First-principles data

Crystal	Method	Remark	Result
AlP/Zn0.8125Cd0.1875S on Zn0.8125Cd0.1875S(110)	HSE06 with spin–orbit coupling	this method failed a lab check: barrier for electrons	conduction-band offset (Zn₀.₈₁₂₅Cd₀.₁₈₇₅S minus AlP) 0.143 eV
cubic VN(100)/cubic Mg₂Ge(110) interface	r2SCAN+rVV10	this method failed a lab check: work of separation	W_sep 1.08 J m-2